Relaxed structures from a DFT study of the Al vacancy at the As core of the 30° Shockley partial in AlAs (F-43m)

They can include metastable forms and reference structures, such as a clean host or a free molecule. Learned potentials proposed many of the starting structures, and made any amorphous part.

The defect in the dipole's cell (Al287As288, charge +1), relaxed in r2SCAN:
575
Lattice="21.4726 -19.6914 0.9582 20.3661 19.6914 -0.876 0 0 16.0645" pbc="T T T"
As 12.516 9.411 -0.379
Al 14.852 10.227 -0.255
Al 28.772 10.243 -0.306
As 17.219 6.144 -0.21
As 24.19 6.133 -0.175
Al 26.503 6.948 -0.228
Al 19.547 6.954 -0.173
As 19.518 9.412 -0.185
As 26.47 9.409 -0.229
Al 21.839 10.225 -0.178
As 14.879 12.69 -0.226
Al 24.155 13.503 -0.173
Al 24.262 3.675 -0.121
As 21.842 12.687 -0.139
Al 17.211 13.508 -0.149
As 17.278 15.968 -0.057
As 24.192 15.968 -0.084
As 12.933 -0.424 0.047
Al 19.608 16.804 -0.033
Al 15.221 0.442 0.07
Al 26.911 -2.863 0.22
Al 13.017 -2.898 0.29
As 29.345 -6.956 0.38
As 10.742 -3.803 0.448
As 31.695 -3.6 0.37
Al 10.739 -6.262 0.479
Al 31.674 -6.084 0.472
As 8.403 -6.994 0.603
Al 6.127 -2.903 0.695
Al 34.048 -2.82 0.83
As 6.324 -0.432 0.859
Al 4.007 0.424 0.978
As 41.282 -0.425 1.076
Al 38.979 0.412 1.137
As 34.214 -0.377 1.232
As 4.25 2.879 1.215
Al 6.591 3.709 1.238
As 6.656 6.157 1.37
Al 34.546 3.749 1.481
As 34.586 6.2 1.516
Al 9.007 6.927 1.536
As 11.428 2.718 1.627
As 32.239 3.021 1.638
Al 11.35 10.262 1.605
As 13.684 6.093 1.7
Al 29.956 7.008 1.662
As 29.939 9.459 1.683
Al 13.781 3.625 1.776
Al 27.727 3.681 1.829
As 20.71 6.133 1.841
As 27.665 6.144 1.773
Al 16.027 6.933 1.785
Al 23.029 6.945 1.833
As 16.015 9.396 1.765
As 22.994 9.405 1.826
Al 18.346 10.219 1.821
Al 25.309 10.21 1.789
As 25.29 12.674 1.827
As 30.082 -0.431 1.918
As 11.361 0.195 1.858
As 18.463 2.863 1.885
As 25.423 2.858 1.892
Al 20.784 3.677 1.899
As 18.363 12.682 1.86
Al 20.686 13.504 1.878
Al 23.056 16.804 1.946
As 23.256 -0.422 2.031
Al 18.621 0.412 2.043
Al 25.565 0.4 2
As 20.741 15.967 1.968
As 16.316 -0.418 2.09
As 18.762 -16.817 2.214
Al 21.074 -15.985 2.175
Al 21.143 -6.148 2.246
As 21.083 -3.692 2.173
Al 16.452 -2.875 2.199
Al 23.401 -2.875 2.178
As 21.143 -13.526 2.25
Al 16.527 -12.69 2.311
Al 23.464 -12.704 2.256
As 16.532 -10.233 2.333
As 23.492 -10.245 2.282
Al 18.846 -9.421 2.286
Al 25.818 -9.429 2.322
As 18.826 -6.963 2.264
As 25.813 -6.97 2.293
Al 14.191 -6.172 2.347
As 14.15 -3.711 2.291
As 28.101 -3.692 2.268
Al 30.423 -2.832 2.306
Al 32.214 0.668 2.305
Al 28.143 -6.15 2.363
As 30.501 -10.288 2.462
Al 11.894 -9.45 2.466
As 11.881 -6.99 2.497
As 32.842 -6.951 2.512
Al 9.568 -3.426 2.501
Al 7.232 -6.235 2.631
Al 35.185 -6.161 2.729
As 7.212 -3.744 2.702
As 35.242 -3.7 2.819
Al 37.594 -2.887 2.915
Al 7.054 0.573 2.941
As 2.866 -0.421 2.976
Al 0.559 0.42 3.033
As 37.82 -0.432 3.121
Al 35.517 0.373 3.221
As 7.799 2.852 3.271
As 35.666 2.856 3.449
Al 33.432 6.996 3.544
Al 10.213 3.539 3.608
As 10.182 6.029 3.566
As 12.511 9.4 3.635
Al 31.145 3.823 3.678
As 31.103 6.259 3.666
Al 12.51 6.923 3.687
Al 28.779 10.234 3.709
As 14.95 2.851 3.829
As 28.89 2.858 3.825
As 17.21 6.129 3.808
As 24.193 6.134 3.839
Al 19.539 6.945 3.842
Al 26.505 6.952 3.786
As 19.513 9.403 3.831
As 26.471 9.412 3.788
Al 14.846 10.225 3.761
Al 21.834 10.218 3.839
As 14.868 12.691 3.791
As 21.951 2.857 3.916
Al 17.287 3.675 3.876
Al 24.261 3.675 3.893
As 21.837 12.68 3.878
Al 17.201 13.507 3.87
Al 24.151 13.493 3.857
As 24.188 15.96 3.934
As 19.798 -0.42 4.044
As 26.691 -0.423 4.042
Al 15.08 0.409 4.04
Al 22.099 0.402 4.029
Al 28.995 0.379 3.963
As 17.258 15.968 3.967
Al 19.586 16.803 3.987
As 12.723 -0.411 4.065
As 22.225 -16.811 4.177
Al 17.6 -15.994 4.235
Al 24.549 -15.979 4.185
As 17.612 -3.697 4.205
As 24.578 -3.697 4.208
Al 19.921 -2.875 4.172
Al 26.901 -2.87 4.243
As 17.668 -13.529 4.304
As 24.626 -13.522 4.266
Al 19.981 -12.705 4.265
Al 26.955 -12.702 4.327
As 20.002 -10.244 4.291
As 26.996 -10.241 4.343
Al 22.322 -9.426 4.286
As 15.359 -6.976 4.339
As 22.308 -6.967 4.263
Al 17.669 -6.154 4.274
Al 24.633 -6.154 4.287
Al 12.986 -2.868 4.27
As 13.069 -10.249 4.443
Al 15.378 -9.432 4.353
Al 29.334 -9.429 4.445
As 29.348 -6.953 4.394
As 31.708 -3.592 4.381
Al 10.709 -6.204 4.522
Al 31.677 -6.08 4.485
As 8.397 -6.996 4.626
As 10.689 -3.688 4.583
Al 6.128 -2.928 4.78
Al 34.085 -2.852 4.832
Al 32.283 0.667 4.894
As 6.326 -0.459 4.967
Al 3.994 0.425 5.01
As 41.221 -0.423 5.098
Al 38.92 0.413 5.169
As 4.248 2.876 5.23
As 34.422 -0.444 5.264
Al 6.591 3.696 5.305
As 6.658 6.15 5.377
Al 34.568 3.754 5.481
As 34.593 6.203 5.534
Al 9.01 6.918 5.548
Al 11.348 10.262 5.618
As 11.399 2.778 5.698
As 32.281 2.999 5.658
As 13.695 6.116 5.723
Al 29.95 7.011 5.693
As 29.937 9.457 5.706
Al 13.749 3.655 5.804
Al 27.717 3.682 5.818
As 27.66 6.144 5.787
Al 16.033 6.943 5.802
Al 23.028 6.94 5.848
As 16.018 9.403 5.779
As 22.99 9.398 5.843
Al 18.348 10.22 5.836
Al 25.304 10.204 5.808
As 25.289 12.661 5.849
As 18.467 2.859 5.899
As 25.415 2.857 5.905
Al 20.786 3.674 5.914
As 20.709 6.13 5.856
As 18.362 12.68 5.873
Al 20.683 13.503 5.895
As 16.315 -0.423 6.026
As 30.277 -0.365 5.962
Al 18.62 0.407 6.021
Al 25.534 0.399 6.032
As 20.732 15.964 5.977
Al 23.043 16.801 5.965
As 23.236 -0.426 6.06
As 18.744 -16.815 6.231
Al 21.059 -15.982 6.193
As 21.08 -3.693 6.196
Al 16.447 -2.876 6.199
Al 23.397 -2.878 6.197
Al 11.636 0.37 6.199
As 21.137 -13.522 6.267
Al 16.532 -12.688 6.327
Al 23.458 -12.697 6.274
As 23.492 -10.238 6.297
Al 18.847 -9.42 6.305
Al 25.82 -9.421 6.341
As 18.824 -6.963 6.287
As 25.821 -6.96 6.309
Al 14.196 -6.171 6.345
Al 21.141 -6.15 6.266
As 14.145 -3.708 6.267
As 28.125 -3.67 6.281
Al 30.454 -2.796 6.318
As 16.534 -10.232 6.355
Al 28.153 -6.134 6.377
As 30.501 -10.294 6.47
Al 11.899 -9.474 6.46
As 11.9 -7.026 6.473
As 32.838 -6.951 6.527
Al 7.229 -6.235 6.662
Al 9.509 -3.013 6.68
Al 35.18 -6.16 6.754
As 7.217 -3.784 6.755
As 35.227 -3.699 6.86
Al 37.576 -2.879 6.943
As 2.825 -0.423 6.978
Al 0.536 0.425 7.027
Al 7.354 0.467 7.04
As 9.524 -0.601 7.25
As 37.768 -0.42 7.178
Al 35.466 0.435 7.307
As 7.778 2.877 7.316
As 35.663 2.895 7.478
Al 10.171 3.617 7.63
As 10.176 6.089 7.599
Al 33.429 6.997 7.562
Al 31.123 3.757 7.671
As 31.112 6.21 7.675
Al 12.512 6.948 7.705
As 12.515 9.419 7.651
Al 28.769 10.229 7.729
As 14.971 2.859 7.833
As 28.855 2.882 7.833
As 17.22 6.141 7.823
Al 26.5 6.94 7.805
As 19.515 9.408 7.847
As 26.466 9.399 7.805
Al 14.853 10.23 7.777
As 14.877 12.692 7.805
Al 29.03 0.432 7.915
As 21.95 2.854 7.934
Al 17.294 3.688 7.887
Al 24.262 3.672 7.912
As 24.188 6.129 7.857
Al 19.546 6.951 7.858
Al 21.835 10.22 7.856
As 21.833 12.68 7.894
Al 17.208 13.508 7.884
Al 24.145 13.494 7.87
As 26.727 -0.414 8.032
Al 15.238 0.416 8.044
As 17.269 15.968 7.976
As 24.164 15.955 7.951
Al 19.596 16.805 8.005
As 12.99 -0.467 8.081
As 19.762 -0.417 8.061
Al 22.072 0.399 8.051
As 22.218 -16.808 8.188
Al 24.543 -15.974 8.202
As 17.595 -3.691 8.221
As 24.585 -3.69 8.223
Al 19.906 -2.871 8.189
Al 17.604 -15.985 8.26
As 17.669 -13.521 8.325
As 24.625 -13.518 8.277
Al 19.982 -12.7 8.285
Al 26.96 -12.71 8.344
As 20.004 -10.24 8.31
Al 22.324 -9.422 8.304
As 22.312 -6.964 8.281
Al 17.657 -6.149 8.292
Al 24.637 -6.148 8.302
Al 13.019 -2.926 8.296
Al 26.911 -2.864 8.253
As 26.997 -10.246 8.357
Al 15.367 -9.426 8.37
As 15.344 -6.966 8.357
As 29.345 -6.956 8.408
As 31.695 -3.599 8.401
As 13.055 -10.239 8.469
Al 29.334 -9.432 8.456
Al 10.742 -6.313 8.513
Al 31.674 -6.083 8.502
As 10.782 -3.899 8.515
As 8.402 -7.018 8.641
Al 6.091 -2.899 8.777
Al 34.049 -2.82 8.862
As 6.137 -0.428 8.934
Al 3.898 0.454 9.026
As 41.257 -0.424 9.118
Al 38.962 0.413 9.173
As 4.231 2.895 9.249
As 34.218 -0.376 9.265
Al 6.589 3.698 9.321
As 6.653 6.156 9.406
Al 34.546 3.75 9.516
As 34.585 6.202 9.555
Al 9 6.946 9.575
Al 11.35 10.271 9.637
As 11.447 2.825 9.673
As 32.239 3.022 9.672
As 13.712 6.144 9.733
Al 29.955 7.005 9.696
As 29.939 9.453 9.718
As 9.6 -0.609 9.791
Al 13.772 3.688 9.803
As 27.664 6.141 9.807
Al 16.046 6.959 9.818
As 16.026 9.417 9.797
Al 25.31 10.215 9.821
As 18.465 2.864 9.915
As 25.422 2.856 9.925
Al 20.784 3.678 9.93
Al 27.726 3.679 9.862
As 20.712 6.134 9.873
Al 23.03 6.946 9.865
As 22.996 9.404 9.858
Al 18.354 10.23 9.854
As 18.366 12.689 9.893
As 25.302 12.673 9.857
Al 20.687 13.508 9.914
As 30.084 -0.431 9.952
Al 11.798 0.408 10.019
Al 25.56 0.399 10.034
As 20.735 15.969 10.002
Al 23.049 16.806 9.984
As 16.321 -0.414 10.101
As 23.249 -0.421 10.067
Al 18.62 0.411 10.067
As 18.753 -16.815 10.247
Al 21.064 -15.98 10.211
As 21.078 -3.689 10.209
Al 16.445 -2.87 10.229
Al 23.398 -2.875 10.211
As 21.14 -13.521 10.283
Al 16.526 -12.686 10.347
Al 23.461 -12.7 10.292
As 23.491 -10.241 10.314
Al 18.844 -9.418 10.321
As 18.822 -6.96 10.301
As 25.814 -6.968 10.325
Al 21.14 -6.146 10.281
As 14.149 -3.71 10.319
As 28.101 -3.692 10.3
Al 30.424 -2.832 10.338
Al 32.216 0.668 10.339
As 16.53 -10.228 10.371
Al 25.819 -9.426 10.355
Al 14.186 -6.168 10.376
Al 28.144 -6.15 10.394
Al 9.572 -3.011 10.442
As 30.498 -10.272 10.492
Al 11.896 -9.457 10.503
As 11.887 -7.009 10.536
As 32.843 -6.944 10.543
Al 7.24 -6.204 10.659
As 7.261 -3.752 10.719
Al 35.186 -6.157 10.762
Al 7.503 0.414 10.808
As 35.242 -3.697 10.852
Al 37.594 -2.885 10.952
As 2.821 -0.421 11.028
Al 0.535 0.425 11.078
As 37.821 -0.431 11.165
Al 35.518 0.373 11.259
As 7.825 2.829 11.299
As 35.665 2.856 11.485
Al 10.195 3.612 11.612
As 10.185 6.089 11.605
Al 33.431 7.003 11.583
Al 31.145 3.824 11.713
As 31.103 6.26 11.702
Al 12.517 6.951 11.716
As 12.518 9.423 11.668
Al 28.779 10.248 11.739
As 14.96 2.867 11.846
As 17.221 6.14 11.839
Al 26.505 6.957 11.818
As 26.474 9.416 11.819
Al 14.853 10.239 11.794
As 14.873 12.703 11.824
As 21.95 2.858 11.948
As 28.89 2.859 11.859
Al 17.289 3.685 11.903
Al 24.259 3.676 11.925
As 24.194 6.135 11.872
Al 19.547 6.953 11.875
As 19.521 9.411 11.863
Al 21.842 10.227 11.871
As 21.85 12.689 11.908
Al 17.206 13.514 11.904
Al 24.165 13.51 11.879
Al 28.994 0.38 11.996
As 17.263 15.973 12.002
As 24.219 15.974 11.955
Al 19.593 16.806 12.024
As 12.812 -0.425 12.119
As 19.78 -0.416 12.085
As 26.69 -0.424 12.075
Al 15.119 0.421 12.072
Al 22.087 0.402 12.065
As 22.216 -16.806 12.209
Al 24.542 -15.972 12.22
As 17.602 -3.688 12.242
As 24.577 -3.696 12.241
Al 19.912 -2.87 12.208
Al 17.598 -15.993 12.271
As 17.668 -13.527 12.339
As 24.625 -13.516 12.3
Al 19.982 -12.704 12.301
As 20.002 -10.242 12.325
Al 22.322 -9.425 12.32
As 22.308 -6.966 12.297
Al 24.633 -6.152 12.32
Al 17.661 -6.146 12.311
Al 12.959 -2.877 12.299
Al 26.901 -2.871 12.276
Al 26.957 -12.697 12.361
As 26.997 -10.236 12.376
Al 15.373 -9.42 12.391
As 15.349 -6.962 12.38
As 29.349 -6.949 12.428
As 31.709 -3.59 12.414
As 13.066 -10.241 12.489
Al 29.334 -9.424 12.48
Al 10.695 -6.144 12.52
Al 31.679 -6.078 12.519
As 10.659 -3.667 12.53
As 8.401 -6.988 12.65
Al 6.166 -2.882 12.762
Al 34.086 -2.851 12.866
As 6.401 -0.42 12.867
Al 32.283 0.667 12.928
Al 4.082 0.423 12.982
As 41.23 -0.422 13.154
Al 38.927 0.413 13.215
As 4.262 2.878 13.246
As 34.421 -0.444 13.301
Al 6.607 3.687 13.292
As 6.663 6.147 13.404
Al 34.568 3.755 13.516
As 34.594 6.205 13.569
Al 9.008 6.931 13.585
As 11.423 2.82 13.682
As 32.281 3 13.692
As 13.708 6.136 13.749
Al 29.951 7.02 13.726
As 29.937 9.469 13.737
Al 11.35 10.267 13.653
Al 13.753 3.677 13.814
As 27.661 6.149 13.819
Al 16.042 6.955 13.831
As 16.026 9.414 13.81
Al 25.313 10.221 13.836
As 18.466 2.863 13.93
As 25.415 2.859 13.938
Al 20.786 3.677 13.947
Al 27.718 3.686 13.851
As 20.713 6.134 13.89
Al 23.032 6.948 13.88
As 22.998 9.407 13.875
Al 18.356 10.229 13.868
As 18.373 12.689 13.905
As 25.308 12.682 13.875
Al 20.695 13.511 13.923
As 30.277 -0.365 13.994
As 20.757 15.973 14.009
Al 23.077 16.809 13.98
As 16.288 -0.412 14.098
As 23.232 -0.424 14.092
Al 11.607 0.396 14.097
Al 18.604 0.41 14.072
Al 25.531 0.401 14.063
Al 21.063 -15.984 14.228
As 21.078 -3.691 14.228
Al 16.435 -2.867 14.238
Al 23.395 -2.877 14.23
As 18.747 -16.815 14.265
As 21.14 -13.523 14.301
Al 23.461 -12.698 14.309
As 23.494 -10.239 14.332
Al 18.847 -9.418 14.338
As 18.822 -6.961 14.319
As 25.822 -6.959 14.342
Al 21.14 -6.148 14.299
As 14.125 -3.685 14.313
As 28.126 -3.669 14.313
Al 16.532 -12.685 14.361
As 16.534 -10.228 14.388
Al 25.821 -9.42 14.373
Al 14.182 -6.151 14.388
Al 28.154 -6.133 14.411
Al 30.454 -2.795 14.351
As 30.502 -10.283 14.511
Al 11.891 -9.438 14.496
As 11.876 -6.98 14.493
As 32.84 -6.947 14.562
Al 9.54 -2.847 14.601
Al 7.247 -6.191 14.675
As 7.268 -3.737 14.749
Al 35.182 -6.158 14.789
As 35.23 -3.697 14.894
Al 7.521 0.44 14.924
Al 37.58 -2.878 14.977
As 2.914 -0.417 14.988
Al 0.598 0.419 15.063
As 9.673 -0.512 15.161
As 37.77 -0.42 15.217
Al 35.467 0.435 15.343
As 7.776 2.868 15.317
As 35.665 2.894 15.511
Al 10.152 3.581 15.606
As 10.184 6.065 15.633
Al 33.426 7.005 15.592
Al 31.123 3.76 15.702
As 31.112 6.214 15.705
Al 12.512 6.937 15.732
Al 29.03 0.433 15.946
As 14.973 2.869 15.854
As 28.856 2.884 15.864
Al 17.299 3.693 15.919
As 21.95 2.856 15.967
As 19.76 -0.416 16.1
As 26.728 -0.413 16.062
Al 22.072 0.4 16.085
As 22.235 -16.812 16.219
Al 24.562 -15.986 16.218
Al 19.906 -2.871 16.222
Al 17.607 -15.987 16.293
As 24.633 -13.527 16.311
Al 19.984 -12.702 16.317
As 20.006 -10.242 16.34
Al 22.325 -9.423 16.336
As 22.314 -6.965 16.311
Al 17.656 -6.148 16.325
Al 24.638 -6.148 16.334
As 17.593 -3.689 16.253
As 24.586 -3.69 16.254
As 17.671 -13.523 16.356
Al 26.964 -12.712 16.364
As 26.998 -10.248 16.39
Al 15.366 -9.423 16.402
As 15.34 -6.963 16.389
As 13.05 -10.226 16.496
Al 29.334 -9.431 16.494
